Simulation summary

[ωB97X-D3(BJ)] gaseous MoOCl(NEtMe)⁻, doublet, anion of: chloro(ethylmethylamido)oxomolybdenum: Hirshfeld spin population on the Cl atom = 0.06, Hirshfeld spin population on the ethylmethylamido ligand = 0.07
[ωB97X-D3(BJ)] gaseous SF5Cl⁺, doublet, cation of: chloropentafluorosulfur: Hirshfeld spin population on the Cl atom = 1.00
[ωB97X-D3(BJ)] gaseous SiHClBr, name: bromochlorosilyl radical: Hirshfeld spin population on the Cl atom = 0.10, Hirshfeld spin population on the Br atom = 0.12
[ωB97X-D3(BJ)] gaseous SiHClBr2⁺, doublet, cation of: dibromochlorosilane: Hirshfeld spin population on the Cl atom = 0.00, Hirshfeld spin population on each Br atom = 0.50